* Al(iPr-amd)I adsorbed on Al/Cu-terminated η2-CuAl(001) (axes b < c < a), iPr-amd: N,N'-diisopropylacetamidinate: rev-vdW-DF2 net charge of the adsorbed species by Bader analysis -1.12 e, work-function difference between the surface with and without the adsorbate, one adsorbate per 1.48 nm² -0.26 eV, highest unscaled harmonic adsorbate frequency ω_max 3041 cm-1
* SiBrI2 adsorbed on Si-terminated HfSi(210) (axes b < c < a): rev-vdW-DF2 (remark: some starts fell apart, so it may be short-lived) net charge of the adsorbed species by Bader analysis -0.74 e, work-function difference between the surface with and without the adsorbate, one adsorbate per 1.07 nm² 0.43 eV, highest unscaled harmonic adsorbate frequency ω_max 376 cm-1